Calculated properties

[SCAN] Y2CuGa (space group Fm-3m): formation energy = -0.52 eV/atom
[r²SCAN] RhNi2Zn3 (space group P4/mmm): formation energy = -0.32 eV/atom
[r²SCAN] CdZnS2 (space group I-42d) (remark: doubtful): c-axis lattice thermal conductivity at room temperature = 9.872 W/mK
[SCAN+rVV10] Ti5Al2 (space group C2/m) (remark: doubtful: the average over energy may be far from the value at the Fermi level itself, and can even change the other way): D(E) averaged from about 0.2 eV below to about 0.2 eV above EF = 0.959 states/eV per atom
[GGA-PBEsol] Fr4ZnP2 (space group R-3m) (remark: doubtful): static εr = 10.2
[GGA-PBEsol] Cs2AlF5 (space group P4/mmm): B0 = 29 GPa
[PET-OMat-S+D3(BJ) (machine-learned potential)] Na2AgCl3 (space group Immm), +2% biaxial strain parallel to (001): V/N = 21.8 Å³ per atom
[GGA-PBEsol] Be2Si2Bi3Sb (space group C2): V/N = 26.1 Å³ per atom
[DD-RSH-CAM] Cs2MgSnCl6 (space group Fm-3m): theoretical minimum direct band gap = 5.422 eV
[SevenNet-0 (machine-learned potential)] HfNbMo (space group Imma): B0 = 172 GPa
[GGA-PBEsol] Mo2NiRh (space group Pmm2): V/N = 13.6 Å³ per atom
[optB86b-vdW] Rb2Cd2SSe2 (space group C2/m) (remark: doubtful: it includes the strain energy of another functional's geometry): formation energy = -0.93 eV/atom